DFT results

We ran HSE06 on r2SCAN geometries on a Zn atom (bonded to 4 O; 3.93 Å from the defect) at an O vacancy (charge 0; the missing O was bonded to 1 In, 1 Ga and 2 Zn; nearest metals Ga at 1.5 Å, In at 2.0 Å, Zn at 2.1 Å, Zn at 2.8 Å and Zn at 2.9 Å) in amorphous In-Ga-Zn-O (In:Ga:Zn = 5:1:6) (remark: such values missed their lab check; a learned potential made the glass) and found that its ⁶⁷Zn quadrupole coupling constant (C_Q) is 22.7 MHz.
When the band of the bend of SiH bonded to three C (6 modes per cell) at the reacting site before the step SiH4(g) → SiH3* + H* (at two bonded surface atoms (bare Si and bare C)) on otherwise hydrogen-covered (112̄0) face of 4H-SiC (1.1 nm² cell) is calculated with rev-vdW-DF2 (remark: not checked against measurements; less sure, as it couples to atoms that were held), the infrared band strength per cell for out-of-plane polarisation is 16 km/mol.
When the reaction CoH(PF3)2* → CoH(PF3)* + PF3* on Co(0001) is calculated with rev-vdW-DF2 (remark: an earlier saddle may be higher; the saddle is mainly another motion than the bond's breaking), the TS Co···F distance (bond cleavage) is 2.15 Å, the magnitude of the imaginary frequency at the transition state in the rigid-slab approximation is 20 1/cm, the q_Bader(ads) at the TS is -0.40 e and the ZPVE correction to the forward barrier height is -0.07 eV.
When an N atom (in C2H6N; bonded to 2 C, and to Al of the surface) of the adsorbed product of the step SiMe3(NMe2) → SiMe3* + NMe2* on bare (0001) surface of α-Al₂O₃ (coverage 0.73 per nm²) is calculated with HSE06 ΔSCF on r2SCAN+rVV10 geometries (remark: not checked against measurements; the product may have lower forms), the N 1s CLS (reference: N bonded to 2 C and 1 Si in gaseous TMSDMA) is -2.41 eV.
When a Zn atom (bonded to 6 O; to 4 O without the defect; 3.49 Å from the defect) at an O vacancy (charge 0; the missing O was bonded to 1 In, 1 Ga and 2 Zn; nearest metals In at 1.6 Å, Zn at 1.8 Å, Ga at 2.3 Å, Zn at 2.8 Å and Ga at 3.4 Å) in amorphous InGaZnO4 (cooled at 270 K/ps) is calculated with HSE06 on r2SCAN geometries (remark: such values missed their lab check; a learned potential made the glass), the ⁶⁷Zn quadrupole coupling constant (C_Q) is -22.9 MHz.
When the reaction [C4H9O3P]H* + RuCp2 → [C4H9O3P]Ru(C5H5)* + CpH (RuCp2 = bis(cyclopentadienyl)ruthenium) at a full inhibitor layer of butylphosphonic acid (bound by BuPO3H2 → PC4H10O3* + ½ H2; 5.6 per nm²) on clean TiN(100) surface (1.78 nm² cell, gas at 10 Pa) is calculated with transition-state theory on rev-vdW-DF2//r2SCAN+rVV10 (remark: not checked against measurements; from a constrained structure, not a true saddle; with estimated vibrations), the log10 of the probability of reaction per gas-surface collision at 250 °C is -88.3.
When the reaction IrCl(CO)3(g) + 1/6 B2H6(g) → Ir(s) + 1/3 BCl3(g) + 3 CO(g) + 1/2 H2(g) is calculated with RPBE//rev-vdW-DF2 (remark: this method missed its lab check, putting depositions too far uphill), the ΔE_el for the reaction is 1.65 eV, the Gibbs free energy change at 200 °C for gaseous reactants and products each at 1 bar is -0.24 eV, the Gibbs free energy change at 300 °C for gaseous reactants and products each at 1 bar is -0.58 eV and the Gibbs free energy change at 400 °C for gaseous reactants and products each at 1 bar is -0.93 eV.
We ran scalar-relativistic r2SCAN on an isolated pair of neutral Sn and Hf atoms (lowest electronic state found, relative to the separate atoms) (remark: not checked against measurements) and found that its pair interaction energy at an interatomic distance of 0.9 Å is 429.7 eV and its pair interaction energy at an interatomic distance of 1 Å is 271.6 eV.
We ran r2SCAN+rVV10 on a free-standing (110)-oriented film of polar orthorhombic HfO₂ (Pmn21, 8 cation layers thick) (indexed on a 3.4 × 5.1 × 3.8 Å cell, bare) (remark: not checked against measurements; the k-mesh can miss a band edge) and found that its electron affinity (EA) based on the bulk conduction band edge, averaged over the top and bottom surfaces is 2.91 eV.
When the reaction HN(CH3)2* → CH3NHCH2* + H* on Ru(0001) is calculated with RPBE//rev-vdW-DF2, the activation energy from the adsorbed reactant is 0.79 eV and the transition-state energy referenced to the vapour-phase reactant is 0.36 eV.
We ran RPBE + transition-state theory with r2SCAN vibrations on aluminum–scandium divacancy in Al₂Sc (Fd3̄m) (remark: the same calculation in r2SCAN missed its lab check on diffusion in compounds) and found that its log10 of the defect diffusion coefficient in cm²/s at 300 °C is -9.1.
When B2 RuGa (Pm-3m) ((110) top surface, current along [001], single crystal with fully diffuse surfaces) is calculated with r2SCAN + a Boltzmann size-effect model (remark: not checked against measurements; its bulk resistivity comes from a calculation that missed its lab check), the resistivity at 295 K for a film thickness of 5 nm is 15.1 μΩ-cm, the resistivity at 295 K for a film thickness of 10 nm is 12.6 μΩ-cm and the resistivity at 295 K for a film thickness of 20 nm is 11.4 μΩ-cm.
We ran binary-encounter-Bethe (BEB) theory on Hartree-Fock orbitals with an ωB97M-V threshold on gaseous Co(tmeda) (name: (tetramethylethylenediamine)cobalt) (remark: not checked against measurements; its ionization threshold is unsure; Hartree-Fock's electronic state may differ from DFT's; a ground state's spin is unsure) and found that its ionization rate constant K_iz for Maxwellian electrons at T_e = 2 eV is 6.6e-15 m³/s, its ionization rate constant K_iz for Maxwellian electrons at T_e = 3 eV is 2e-14 m³/s, its ionization rate constant K_iz for Maxwellian electrons at T_e = 5 eV is 6e-14 m³/s and its ionization rate constant K_iz for Maxwellian electrons at T_e = 10 eV is 2.1e-13 m³/s.
We ran r2SCAN+rVV10 on one Mg atom on free-standing monolayer 1T-TiS2 with one S vacancy in the upper face (where it lands from below) and found that its Mg Bader charge is 1.68 e and its shortest Mg–S interatomic distance is 2.32 Å.
We ran DFT-HSE06 on interstitial O in non-crystalline In-Ga oxide of metal ratio In:Ga = 1:5 (at a site where it rests at charge 0 as a peroxide ion, with O bonded to Ga at 1.95 Å, Ga at 1.98 Å, and O bonded to Ga at 1.92 Å, In at 2.58 Å, Fermi level at the conduction band minimum, against ½O2) (remark: a learned potential made the glass; not checked against measurements, and a related check on crystals missed; one site in one model) and found that its formation energy at charge 0 is 1.21 eV and its formation energy at charge -2 is -1.91 eV.
When an O atom (bonded to 1 In and 2 Ga; 3.49 Å from the defect) at an O vacancy (charge +2; the missing O was bonded to 1 In and 2 Ga; nearest metals Ga at 2.2 Å, In at 2.6 Å, Ga at 3.0 Å, Zn at 3.4 Å and In at 3.5 Å) in amorphous In-Ga-Zn-O (In:Ga:Zn = 1:3:2) is calculated with HSE06 on r2SCAN geometries (remark: such values missed their lab check; a learned potential made the glass; includes a lasting rearrangement of the glass), the C_Q(¹⁷O) is 5.82 MHz.